| formula | space group | theory | result |
|---|---|---|---|
| monoclinic strontium orthogermanate (Sr2GeO4) | P2_1/c | DFT-r2SCAN | Frohlich mass (electron) 0.41 m_e |
| orthorhombic molybdenum(VI) oxide (MoO3) | Pna2_1 | DFT-r2SCAN | Frohlich mass (hole) 5.1 m_e; Frohlich mass (electron) 0.69 m_e |